Calculated properties

When monoclinic Cd$_{3}$HgSe$_{6}$Zn$_{2}$ (Cm, no. 8) is calculated with r2SCAN, the CBM effective mass is 0.08 m_0.
When wolframite-type O$_{4}$ScTa (P2/c, no. 13) (+2% uniaxial strain along [100], other dimensions held) is calculated with r2SCAN, the energy relative to the unstrained structure is 4.202 meV atom⁻¹ and the stress along the uniaxial loading direction (positive for tension) is 5.733 GPa.